Simulation summary

According to DFT (LDA), CaNa2H2Cl2 (P4/mmm, tetragonal) has a minimum optical phonon frequency ω_min at the Γ point (imaginary modes negative) of -399.5 cm⁻¹.